Computed values

NiBr2 (nickel(II) bromide) (space group P-3m1, no. 164) was studied in LAK, where its magnetic moment per atom equals 0.67 μ_B/atom.